Task: estimate the DFT-r2SCAN result for Ta2NbFe8Al [P3m1, no. 156].
Answer: magnetisation 1.17 T and spin polarisation at Fermi level 25 %

Task: estimate the DFT-r2SCAN result for LiYbO2 [I41/amd].
Answer: magnetisation 0.24 T

Task: estimate the DFT-r2SCAN result for ZrPd5Al4 [P4/mmm, no. 123].
Answer: magnetisation 0.010 T and spin polarisation at Fermi level -5 %

Task: estimate the DFT-r2SCAN result for B2 GdRh.
Answer: magnetisation 1.98 T and spin polarisation at Fermi level 1 %
As measured, GdRh (phase not stated) has a saturation moment per atom of 3.3 μB (4.2 K).

Task: estimate the r2SCAN+U result for Na3CeY2O6 [C2/m, no. 12].
Answer: magnetisation 0.067 T

Q: What does DFT-r2SCAN give for CrRh6Pd [P4/mmm, no. 123]?
A: The magnetisation is 0.052 T and the spin polarisation at Fermi level is 28 %.

Q: What does r2SCAN+U give for Li2CeLuF8 [I-4, no. 82]?
A: The magnetisation is 0.078 T.

Q: What does DFT-r2SCAN give for GdC6N9 [Cmcm, no. 63]?
A: The magnetisation is 0.36 T.